First-principles data

Cu2Sb2Se5 (space group #12); vdW-DF2; bulk modulus B0: 24 GPa
Ag2WSe4 (space group I-42m), sheet, 1 layer; DFT (LDA); EA: 4.22 eV